First-principles data

compound & symmetry & system & theory & result \\
\hline
lanthanum nickel silicide La$_2$Ni$_9$Si & Cmmm & neutral La vacancy defect (VLa), supercell of 36 atoms & r²SCAN & mean outward relaxation of the nearest neighbours around the defect -0.076 angstrom; maximum host-atom displacement Δr$_{max}$ 0.255 angstrom \\
Fe-Co-Ni-Pd compound Fe$_2$Co$_5$NiPd$_4$ & Cm & - & PBEsol & density of electronic states g(E) within roughly 0.4 eV on either side of the Fermi level 0.980 states/eV per atom; spin polarisation in the vicinity of the Fermi level -63.87 %; maximum spin magnetic moment on a single atom 2.914 Bohr magnetons; ΔE$_{mix}$ vs. C2/m Fe$_2$Co$_5$Ni$_5$ and C2/m Fe$_2$Co$_5$Pd$_5$ 10.32 meV/atom \\
PtGeS & Pca21 & (100) surface, 5.9 Å film & MVS & ionisation energy 6.1 eV \\
NbW$_3$Se$_5$Te$_3$ & P3m1 & neutral interstitial Li atom (Li$_{i}$), supercell of 36 atoms & v2-sregTM & density of electronic states g(E) within roughly 0.4 eV on either side of the Fermi level 0.329 states/eV per atom \\